Q: What does r2SCAN+rVV10 give for Ag$_2$CuAsS$_4$ in #82?
A: The magnetic moment per atom is 0.00 Bohr magnetons per atom.

Task: estimate the r2SCAN+U result for BaNiTeO$_6$ in #149.
Answer: κ$_{ph}$,a (300 K, r2SCAN+U BTE) 10.90 W/(m·K), b-axis lattice thermal conductivity κ$_l$ at T = 300 K from Boltzmann transport theory at the r²SCAN+U level 10.90 W/(m·K), c-axis lattice thermal conductivity at 300 K from the Boltzmann transport equation with r2SCAN+U 5.27 W/(m·K), lattice thermal conductivity along the most conductive direction at 300 K (BTE, r2SCAN+U) 10.90 W/(m·K), MFP above which phonons contribute half of κ$_L$ at 300 K from the Boltzmann transport equation with r²SCAN+U 27.2 nm and average lattice thermal conductivity of the isotopically pure crystal at 300 K (BTE, r2SCAN+U) 9.18 W/(m·K)

Task: estimate the r2SCAN result for Ba4OF6 in P42/nmc.
Answer: volumetric mass density 4.76 g/cm3, E$_{hull}$ (compound itself excluded from the hull) 25 meV per atom and atomisation energy per atom 5.38 eV atom⁻¹

Task: estimate the r2SCAN+rVV10 result for Bi$_4$MgSe$_7$ in #164.
Answer: ΔE$_f$ -0.60 eV atom⁻¹

Q: What does Boltzmann equation in r2SCAN give for ordered Mg$_{0.5}$Cd$_{0.5}$Se in #33 (temperature: 300)?
A: The directionally averaged lattice thermal conductivity κ$_L$ at 300 K from the r2SCAN phonon BTE is 4.77 W/(m·K), the minimum over directions of the lattice thermal conductivity κ$_l$ at 300 K from r2SCAN Boltzmann transport is 4.44 W/(m·K), the κ$_L$,max/κ$_L$,min at 300 K (r2SCAN, BTE) is 1.18 and the mean phonon Γ/ω (r2SCAN, 300 K) is 1.1 %.

Task: estimate the HSE06 result for zinc blende Ge$_{0.5}$Si$_{0.5}$.
Answer: calculated E$_g$^dir 2.50 eV, volumetric mass density 3.91 g/cm3 and E$_{hull}$ (compound itself excluded from the hull) 18 meV per atom

Q: What does G0W0 from r2SCAN give for Ag2GeO3 in P212121?
A: The G0W0 Fermi surface complexity factor for electrons is 1, the minimum eigenvalue of the G0W0 electron effective mass tensor is 0.31 m₀, the G₀W₀ conduction-band effective mass in the heavy-mass direction is 0.52 m₀, the assured electron Fermi-surface complexity factor N$_v$*K* at the G₀W₀ level is 1 and the assured m*$_{DOS}$,e (G₀W₀) is 0.39 m₀.

Q: What does Ziman's formula (on r2SCAN's electron-phonon coupling, with PBEsol's spin-orbit correction) give for A15 Nb$_3$Te?
A: The temperature coefficient of the phonon-limited resistivity at 300 K (r2SCAN, with any spin-orbit correction) is 0.366 % per K.

Task: estimate the phonons alone in PBEsol, at 300 K result for Sr$_4$Cd$_3$Tl in #139.
Answer: electron MFP at 300 K 6.5 nm

Task: estimate the r2SCAN, for the best-conducting or the mean polarisation result for omega-Hf (remark: above a zero of ε1 at 1.44 eV that is too damped to count).
Answer: lowest plasmon energy for the most conductive or the average polarisation 16.91 eV

Q: What does r2SCAN give for Li$_3$CuO$_2$F$_2$ in #65?
A: The energy separation from the first inflection point to the first maximum is 0.4 eV.

Task: estimate the r2SCAN with the coupling to phonons result for pyrite-type PdSb$_2$.
Answer: electronic specific heat coefficient γ calculated with r2SCAN 2.69 mJ/(mol K²)